Calculated properties

H$_{2}$ adsorbate on the Ru(0001) slab with a pre-existing adlayer of 1.3 Cp rings/nm², A = 1.59 nm²; optB88-vdW//rev-vdW-DF2 (remark: the same calculation in rev-vdW-DF2 missed its lab check on clean surfaces; it may split as it lands; the clean surface's cell may differ in width); coverage-induced change in adsorption energy from the clean surface (positive if weaker) 0.05 eV
Mo(cyclo[C(CHCH3)CHCHCHCHCH])(PhEt) adsorbed on Mo(110) precovered with 9.1 O per nm², 1.75 nm² cell, PhEt: ethylbenzene; r2SCAN+rVV10//rev-vdW-DF2 (remark: the same calculation in rev-vdW-DF2 missed its lab check on clean surfaces; it binds differently on the clean surface); coverage-induced change in adsorption energy from the clean surface (positive if weaker) 2.23 eV
PF3 adsorbed on Ir(111) precovered with 5.0 P per nm², 1.61 nm² cell; RPBE//rev-vdW-DF2 (remark: the same calculation in rev-vdW-DF2 missed its lab check on clean surfaces; the surface itself rearranges; the layer rearranges into a higher form than its reference, and a lower one may exist; the clean surface's cell may differ in width); coverage-induced change in adsorption energy from the clean surface (positive if weaker) 0.74 eV
HCl adsorbed on Rh(111) precovered with 7.0 Cl per nm², 1.01 nm² cell; r2SCAN+rVV10//rev-vdW-DF2 (remark: the same calculation in rev-vdW-DF2 missed its lab check on clean surfaces; the slab's lower magnetic state isn't used; it binds differently on the clean surface); coverage-induced change in adsorption energy from the clean surface (positive if weaker) 0.19 eV
Al(CH3)3 adsorbed on Al/Ni-terminated NiAl(110) precovered with 0.6 iPr-amd per nm², 1.64 nm² cell, iPr-amd: N,N'-diisopropylacetamidinate; r2SCAN+rVV10//rev-vdW-DF2 (remark: the same calculation in rev-vdW-DF2 missed its lab check on clean surfaces; the clean surface's cell may differ in width); coverage-induced change in adsorption energy from the clean surface (positive if weaker) -0.03 eV
SiH$_{2}$Cl$_{2}$(ads) on C54-TiSi$_{2}$(111) (Si-term., 8.8 Br/nm² preadsorbed), A = 1.36 nm²; optB88-vdW//rev-vdW-DF2 (remark: the same calculation in rev-vdW-DF2 missed its lab check on clean surfaces; the surface itself rearranges; the layer rearranges into a lower form than its reference; an adsorbed state may be short-lived; the search may have missed a lower arrangement of the layer; may include a further rebuilding of the surface; the layer is metastable; it binds differently on the clean surface); coverage-induced change in adsorption energy from the clean surface (positive if weaker) 0.00 eV